PBEsol+DMFT at 600 K, paramagnetic run on AgFe2O4 (space group P-1), double counting: following, kelvin: 600 finished: paramagnet's gap by DMFT = 1.0 eV, paramagnet's largest lasting local moment along one axis by DMFT = 4.7 μB, largest instantaneous local moment along one axis by DMFT = 4.70 μB